DFT results

Task: estimate the HSE06 result for an O vacancy plus added H and F near the interface between amorphous HfO$_{2}$ and the amorphous In$_{2}$O$_{3}$ beneath it (0.6 Å into the amorphous In2O3 from interface 1) (remark: one site in one model; a lower structure may be missing; its depth differs with its charge; not checked against measurements).
Answer: binding energy (positive if bound) relative to a free H atom and a free F atom (charge +2 before and after) 7.92 eV, binding energy (positive if bound) relative to a free H atom and a free F atom (Fermi level at the VBM of amorphous In2O3) 7.92 eV, binding energy (positive if bound) relative to a free H atom and a free F atom (Fermi level at mid-gap of amorphous In2O3) 7.92 eV and binding energy (positive if bound) relative to a free H atom and a free F atom (Fermi level at the CBM of amorphous In2O3) 7.92 eV

Task: estimate the transition-state theory on HSE06-D3(BJ)//r2SCAN+rVV10 result for bis(tert-butylimido)bis(dimethylamido)molybdenum adsorbed on a full inhibitor layer of bis(dimethylamino)dimethylsilane (bound by SiMe2(NMe2)2 + H* → SiC4H12N* + C2H7N; 1.8 per nm²), less one molecule per cell, on a-Al$_{2}$O$_{3}$ with an OH site density of 7.2 sites/nm² (1.11 nm² cell, gas at 10 Pa) (remark: not checked against measurements; crowded by its periodic images; it binds more strongly between the inhibitors; one patch of a glass that a learned potential made; rates may be too high at low temperature; the slab has a lower form; with estimated vibrations).
Answer: log10(equilibrium coverage) of the molecularly adsorbed species at 250 °C, as a fraction of sites and with reactions neglected -3.6

Q: What does r²SCAN give for interstitial F in amorphous In-Ga-Zn oxide (In:Ga:Zn = 2:2:1) (charge -1, as a fluoride ion, with F bonded to In at 2.20 Å, In at 2.28 Å, Zn at 2.29 Å) (remark: a learned potential made the glass)?
A: The highest harmonic wavenumber of the defect with the host atoms frozen is 351 cm⁻¹ and the AIM charge q(F) of that atom is -0.80 e.

Q: What does ωB97M-V//ωB97X-D3(BJ) give for the reactant complex of the gas-phase reaction HfCpCl3 + Si(NH2)3 → HfCpCl2 + SiCl(NH2)3 (doublet; second reactant: a molecular model of a K centre, which is a threefold Si with an unpaired electron; surface modeled: silicon nitride) (remark: not checked against measurements; strong spin-orbit coupling is left out)?
A: The ΔH(298 K) relative to separated reactants is -116.6 kJ mol⁻¹.

Task: estimate the r2SCAN-D4//ωB97X-D3(BJ) result for gaseous BClI2 (name: chlorodiiodoborane) (remark: not checked against measurements).
Answer: IE_ad (rearranged cation structure) 9.16 eV, electron affinity (vertical) 0.76 eV, adiabatic electron affinity 1.24 eV and anion VDE 2.06 eV

Q: What does LAK on r2SCAN geometries give for an O atom (bonded to 3 In and 1 Zn; 3.58 Å from the defect) at interstitial H (charge -1; as a hydroxyl; nearest metals In at 2.6 Å, In at 2.7 Å, In at 2.7 Å, In at 2.8 Å and In at 2.9 Å) in non-crystalline In–Ga–Zn oxide with [In]:[Ga]:[Zn] = 10:1:1 (remark: such values missed their lab check; a learned potential made the glass; it may ionize in a larger cell; metals trap two of the electrons, and in HSE06 such forms are almost never as stable as charge +1)?
A: The oxygen-17 quadrupolar coupling C_Q is -2.72 MHz.

Q: What does ωB97X-D3(BJ) give for the prereaction complex for gas-phase formation of Ti(CH$_{3}$O)F$_{3}$ and HF from TiF$_{4}$ and CH$_{3}$OH by protonolysis (singlet)?
A: The separation of the hydrogen and fluorine atoms between which the reaction forms a bond is 2.50 Å and the Mayer bond index of the H-F bond that the reaction creates is 0.00.

Task: estimate the PBEsol ΔSCF on r2SCAN+rVV10 geometries result for a surface Co atom (bonded to 7 Si, and to C of the adsorbate; 0.2 Å below the adsorbate-free surface's top heavy atom; one of 2 alike) beside reacted Co2(CO)8 (split into 2 × C4CoO4 (on Co and Si)) on Si-terminated bare CoSi$_{2}$(111) surface (outermost trilayer Si-Co-Si) (coverage 0.91 per nm²) (remark: its lab check passed, but had no case like this; its calibration, in a metal, may not carry over; other products may be lower).
Answer: Co 2p3/2 BE (vs. E$_{F}$, one-point calibration to experiment) 778.91 eV

Q: What does r²SCAN give for the Σ55 (756)[11-2] symmetric tilt grain boundary in bcc Ta (remark: not checked against measurements)?
A: The work of separation relative to the crystal's relaxed free surfaces is 4.42 J m-2 and the Griffith work of fracture of the perfect crystal on the boundary planes is 5.89 J m-2.

Q: What does PBE0-D3(BJ)/SMD//B3LYP-D4 give for the aqueous cleavage of the Si-N bond of Si(CH3)2(NH2)-NHSiH3 (a cluster model of SiCN) by OH⁻ (3 further explicit waters, etchant at 1 mol/L, associative path) (remark: this method missed its lab check; the change with temperature is unreliable; ωB97M-V's Si-N barriers are far below those from measured etch rates)?
A: The log10 of the Eyring rate constant per bond (s⁻¹) at 80 °C and 1 M etchant is -1.4.

Q: What does rev-vdW-DF2 give for an adlayer of Cp on Si-terminated C49-TiSi2(021) (axes a < c < b) (1.36 nm² cell) (remark: not checked against measurements; the surface itself rearranges)?
A: The adlayer formation energy per adsorbate at 3.7/nm², with gaseous CH$_{4}$ and H$_{2}$ as reference states is 5.56 eV.

Q: What does a mean-field microkinetic model on RPBE//rev-vdW-DF2 (worse than guessing on published processes) give for the thermal ALD cycle Mo(C$_{6}$H$_{6}$)(CO)$_{3}$ / purge / CH$_{3}$OH / purge for Mo on Mo(110) (doses: 10 Pa for 2 s then 100 Pa for 10 s, with 5 s purges) (remark: this model missed its lab check; the model has no sink for the precursor's carbon, so any that stays limits growth; saturation is unsure, as dense layers rebuild the surface; self-limited growth, with solid Mo2C favoured; growth that counts as self-limited may still rise with the dose)?
A: The net growth per cycle (GPC) of Mo at 200 °C is 19 atoms/nm².

Task: estimate the HSE06-D3(BJ)//r2SCAN+rVV10 with a ωB97M-V cluster correction result for the reaction SiH2Cl2(g) → SiH2Cl* + Cl* (dissociative adsorption) at the two atoms of one dimer (bare Si and bare Si) on Si$_{0.75}$Ge$_{0.25}$(001)-(2×1) with H background coverage around the reaction site (2.41 nm² cell) (remark: r2SCAN+rVV10 missed its lab check on barriers; one random arrangement of the alloy).
Answer: transition-state energy relative to the adsorbed state 0.10 eV, transition state energy with respect to the isolated reactants -0.42 eV, activation energy for the back reaction 2.07 eV and overall barrier height, largest energy difference between any state and a later, higher one 0.10 eV

Task: estimate the HSE06 result for (Gd,Ge):ZrO$_{2}$, tetragonal P42/nmc, 12.5% Gd plus 6.25% Ge cation-site substitution with compensating vacancies on 3.12% of O sites (stress-free, one quasi-random Zr26Gd4Ge2O62 cell) (remark: not checked against measurements; the tetragonal cell is distorted, and is tetragonal only on average).
Answer: shortest axis of the pseudocubic unit cell 5.108 Å, intermediate edge length of the pseudocubic cell 5.151 Å and longest pseudocubic lattice parameter 5.168 Å

Q: What does r2SCAN+rVV10 give for a surface O atom (bonded to Zn, and to W of the adsorbate; 0.3 Å below the adsorbate-free surface's top heavy atom) beside intact adsorbed WF6 on InGaZnO$_{4}$ (amorphous, 6.9 surface OH per nm²) (coverage 0.86 per nm²) (remark: one small patch, and a learned potential made the glass; the surface is metastable, as it has a lower form; a bond of the surface opens)?
A: The O–Zn bond length is 2.00 Å and the O(surface)-W(adsorbate) bond distance is 1.78 Å.

Task: estimate the transition-state theory on r2SCAN+rVV10 (no better than guessing on published processes) result for the initial uptake of MoCl5 after the inhibitor pyridine (100 Pa; a layer with a one-molecule gap in each cell wherever it stays) on bare Cu(111) as against amorphous SiO$_{2}$ with 4.1 × 10¹⁴ OH/cm² (precursor at 10 Pa) (remark: this method missed its lab check on sticking probabilities; first steps on ideal surfaces, not a film's selectivity; one patch of a glass that a learned potential made; the slab has a lower form; this approach missed its lab check on selectivity).
Answer: log10 of the relative uptake rate on Cu(111) versus SiO$_{2}$ at 250 °C 1.0, log10 of the relative uptake rate on Cu(111) versus SiO$_{2}$ at 400 °C 1.8 and log10 of the relative uptake rate on Cu(111) versus SiO$_{2}$ at 550 °C 2.2